Simulation summary

compound, method, remark, result
isolated Ag adatom on 2 ML of pseudomorphic Ag on Mo(110), DFT (PBEsol), not checked against measurements; probably depends on the cell's size; the added element's arrangement is assumed, hopping barrier along the easiest diffusion direction 0.257 eV
isolated Ir adatom on Pd(100), RPBE, the same calculation in r2SCAN+rVV10 missed its lab check on barriers; the slab's magnetism may be an artefact, hopping barrier along the easiest diffusion direction 1.179 eV; adatom–substrate atom exchange barrier 0.348 eV
isolated Pt adatom on Ru(10-10), DFT (PBEsol), the same calculation in r2SCAN+rVV10 missed its lab check on barriers, hopping barrier along the easiest diffusion direction 0.445 eV; hopping diffusion barrier along the second easiest direction 1.263 eV; adatom–substrate atom exchange barrier 2.049 eV
"isolated Ta_ad on W(110) (biaxial tension, ε = 1.5%)", DFT (PBEsol), not checked against measurements, hopping barrier along the easiest diffusion direction 0.779 eV
a single Mg adatom on Rh(110), RPBE, the same calculation in r2SCAN+rVV10 missed its lab check on barriers, hopping barrier along the easiest diffusion direction 0.229 eV; hopping diffusion barrier along the second easiest direction 1.064 eV; adatom–substrate atom exchange barrier 0.702 eV
isolated Al adatom on Cu(110), r2SCAN+rVV10, this method missed its lab check on barriers, hopping barrier along the easiest diffusion direction 0.229 eV; hopping diffusion barrier along the second easiest direction 1.136 eV; adatom–substrate atom exchange barrier 0.236 eV
isolated F adatom on Zr(0001), r2SCAN+rVV10, this method missed its lab check on barriers; the slab's magnetism may be an artefact, hopping barrier along the easiest diffusion direction 0.450 eV
"a single S adatom on bare TiN(111), ending in Ti", r2SCAN+rVV10, this method missed its lab check on barriers; the program warned about an electronic state; the slab's magnetism may be an artefact, hopping barrier along the easiest diffusion direction 0.280 eV